Computed values

According to r2SCAN+rVV10, the (110) surface plane of Ag3Cu7 (P4/mmm, tetragonal) (thickness t = 6.0 Å) has a vacuum work function of 4.6 eV.
According to DFT-HSE06, the (110) surface of Co2Hf3Si4 (C2/m) (3.6 Å film) has a vacuum work function of 3.8 eV.
At the DFT-r2SCAN level, the (010) surface plane of Au6Ag2In (C2/m, monoclinic) (thickness t = 4.2 Å) shows a vacuum work function of 4.8 eV.
According to DFT-HSE06, the (10-10) surface plane of Hf6Si2P (P-62m, hexagonal) (thickness t = 18.6 Å) has a vacuum work function of 3.9 eV.
At the DFT-r2SCAN level, a (100) thin film of BaRuIrAs2 (about 8 Å thick, with copper in place of the outermost ruthenium) shows a vacuum work function of 3.5 eV.
At the rev-vdW-DF2 level, the (100) surface of Sr3As2 (Immm) (9.1 Å film) shows a vacuum work function of 3.0 eV.
According to DFT-HSE06, the (100) surface plane of Y3Sn7 (Cmmm, orthorhombic) (thickness t = 8.7 Å) has a vacuum work function of 3.9 eV.
According to DFT-PBEsol, the (010) surface plane of ordered Hf0.25Ti1.75N (Imm2, orthorhombic) (thickness t = 10.4 Å) has a vacuum work function of 3.6 eV.